First-principles data

HSE06 hybrid DFT run on L12 AgCu3 (Pm-3m) (remark: without LO-TO splitting) finished: highest Γ-point phonon frequency = 208 cm-1
DFT (PBEsol) run on ZnHgCd2Se3S (Pmm2), +1.2% biaxial strain in the (001) plane (remark: without LO-TO splitting) finished: highest Γ-point phonon frequency = 263 cm-1
HSE06 hybrid DFT run on W5Nb2 (R-3m), -0.5% biaxial strain in the (0001) plane (remark: doubtful: differences from other cells or methods may come from unequal k-meshes, smearings or other settings; without LO-TO splitting) finished: highest Γ-point phonon frequency = 252 cm-1
MACE-MPA-0 (machine-learned potential) run on trinickel silicide (Fm-3m) (remark: without LO-TO splitting) finished: highest Γ-point phonon frequency = 283 cm-1
r2SCAN meta-GGA run on Sc4La3BiO12 (P1), -1% biaxial strain in the (001) plane (remark: without LO-TO splitting) finished: highest Γ-point phonon frequency = 704 cm-1
MACE-MPA-0 (machine-learned potential) run on Pd3Se2 (R32), at 7.5 GPa (remark: without LO-TO splitting) finished: highest Γ-point phonon frequency = 182 cm-1
Stillinger-Weber (force field) run on Zn5S2Se2Te (R3m), +1.5% biaxial strain in the (10-10) plane (remark: without LO-TO splitting) finished: highest Γ-point phonon frequency = 425 cm-1
HSE06 hybrid DFT run on BiCu3Mg2 (R-3m) (remark: without LO-TO splitting) finished: highest Γ-point phonon frequency = 256 cm-1
DFT (PBEsol) run on Ir4Ti3HfY2 (C222), +1.6% uniaxial strain along [100] (remark: without LO-TO splitting) finished: highest Γ-point phonon frequency = 323 cm-1
r2SCAN meta-GGA run on Sr6SiO8 (Fm-3m) (remark: without LO-TO splitting) finished: highest Γ-point phonon frequency = 536 cm-1
MEAM (force field) run on α-PtTi, +2.25% shear strain between [100] and [010] (remark: without LO-TO splitting) finished: highest Γ-point phonon frequency = 303 cm-1
HSE06+D3 run on H5NCl2 (Imm2) (remark: without LO-TO splitting) finished: highest Γ-point phonon frequency = 3344 cm-1
MACE-MPA-0 (machine-learned potential) run on NbZrGe2Sb2 (P4mm), -3% biaxial strain in the (001) plane, other dimensions held (remark: without LO-TO splitting) finished: highest Γ-point phonon frequency = 275 cm-1
rigid-ion Morse (force field) run on MnSr2O3 (Immm), +1% uniaxial strain along [010], other dimensions held (remark: doubtful: it relaxed to a cell whose proportions differ from the given one's by over 8%; without LO-TO splitting) finished: highest Γ-point phonon frequency = 547 cm-1
r2SCAN meta-GGA run on TaAu3SSe3 (R3m) (remark: without LO-TO splitting) finished: highest Γ-point phonon frequency = 365 cm-1
HSE06 hybrid DFT run on lithium hydrogen selenide (Cc), -1.6% uniaxial strain along [001] (remark: without LO-TO splitting) finished: highest Γ-point phonon frequency = 2393 cm-1
PET-OMat-S (machine-learned potential) run on InMgSrK (F-43m) (remark: without LO-TO splitting) finished: highest Γ-point phonon frequency = 142 cm-1
vdW-DF-cx run on YCdAsSe (R3m) (remark: without LO-TO splitting) finished: highest Γ-point phonon frequency = 220 cm-1
r2SCAN+D3(BJ) run on aluminum monotelluride (R3m), at 4 GPa (remark: without LO-TO splitting) finished: highest Γ-point phonon frequency = 471 cm-1
MACE-MPA-0 (machine-learned potential) run on LaPtGe3 (I4mm), +1.5% uniaxial strain along [001] (remark: without LO-TO splitting) finished: highest Γ-point phonon frequency = 212 cm-1
DFT (PBEsol) run on Ga4HgP4Se (R3m) (remark: without LO-TO splitting) finished: highest Γ-point phonon frequency = 369 cm-1
DFT-LDA run on NaGeO6I (P312), -3% biaxial strain in the (0001) plane (remark: without LO-TO splitting) finished: highest Γ-point phonon frequency = 699 cm-1
PET-MAD-S 1.6 (machine-learned potential) run on SnAuSb (P3m1), at 3 GPa (remark: doubtful: it relaxed to a cell whose proportions differ from the given one's by over 8%; without LO-TO splitting) finished: highest Γ-point phonon frequency = 143 cm-1
HSE12s run on CaNaCs2F6 (Fm-3m), at 6 GPa (remark: without LO-TO splitting) finished: highest Γ-point phonon frequency = 458 cm-1
MEAM (force field) run on nickel trialuminide (C2/m), +1% uniaxial strain along [100] (remark: without LO-TO splitting) finished: highest Γ-point phonon frequency = 401 cm-1
N12 run on copper(I) tetracyanoborate (P-43m), -1.2% biaxial strain in the (111) plane (remark: without LO-TO splitting) finished: highest Γ-point phonon frequency = 2370 cm-1
DFT (PBEsol) run on VAgBaNaSe4 (I-4) (remark: without LO-TO splitting) finished: highest Γ-point phonon frequency = 324 cm-1
PET-OMat-S (machine-learned potential) run on GaCd2NaSe4 (I-4) (remark: without LO-TO splitting) finished: highest Γ-point phonon frequency = 223 cm-1
GFN1-xTB (tight binding) run on AlIn4N5 (Imm2), +2.4% uniaxial strain along [010] (remark: without LO-TO splitting) finished: highest Γ-point phonon frequency = 469 cm-1
DFT (PBEsol) run on Al2Ag2TeSe3 (C2) (remark: without LO-TO splitting) finished: highest Γ-point phonon frequency = 348 cm-1
r2SCAN meta-GGA run on KCsBr2 (R-3m) (remark: without LO-TO splitting) finished: highest Γ-point phonon frequency = 118 cm-1
r2SCAN meta-GGA run on MoTiSiC3 (P3m1) (remark: without LO-TO splitting) finished: highest Γ-point phonon frequency = 773 cm-1